First-principles data

Task: estimate the r2SCAN+rVV10 result for NpSr2Rb3S6 in C2/m, #12.
Answer: principal EFG component Vzz at the Sr site 3.26 ×10²¹ V/m², (Vxx − Vyy)/Vzz at the Sr site 0.12, abs(CQ) for Sr 24.1 MHz and highest ν_NQR(Sr) 4.00 MHz

Task: estimate the r²SCAN result for NbZrGe2Sb2 in P4mm, #99.
Answer: mean Bader charge on zirconium atoms 1.44 e, mean Bader charge on niobium atoms 1.00 e, mean Bader charge on germanium atoms -0.54 e and mean Bader charge on antimony atoms -0.69 e

Q: What does r²SCAN give for Li2ZrP2O8 in P-3, #147?
A: The dNN(P–O) is 1.47 angstrom, the dNN(Li–O) is 1.80 angstrom and the dNN(Zr–O) is 2.10 angstrom.

Task: estimate the r²SCAN result for AuNbTiHf in P4mm, #99.
Answer: shear modulus 41.9 GPa, Young's modulus 115 GPa, ν 0.37, density 11.7 g cm⁻³, inverse volume compressibility 146 GPa and universal anisotropy index (5G_V/GR + KV/KR − 6) 1.6